Calculated properties

rev-vdW-DF2//r2SCAN+rVV10 predicts that Mo(C6H6)2 adsorbed on a full inhibitor layer of acetic acid (bound by AcOH → C2H3O2* + ½ H2; 7.4 per nm²) on clean (110) facet of W (in-plane cell area 1.48 nm²) (remark: not checked against measurements; a structure isn't fully relaxed) has a molecular ΔE_ads (negative for binding) of -0.36 eV.